Computed values

crystal  space group  system  theory  result
ReTc3O  P-3m1  -  r2SCAN  formation energy per atom -0.49 eV atom⁻¹
LuTa3Re3Os  R-3m  (10-11) surface  r2SCAN  surface energy σ 2.99 J/m^2
PtCuZn2  I4/mmm  -  r²SCAN+rVV10  compression modulus 172 GPa
NiAs-type MgTe  P6_3/mmc  -  r²SCAN+rVV10  magnetic moment per atom 0.00 μ_B/atom